First-principles data

formula  symmetry  theory  remark  formation energy [eV/atom]
Mo2 Se3 Te1  P-3m1  DFT (r2SCAN)  doubtful: it includes the strain energy of another functional's geometry  -0.59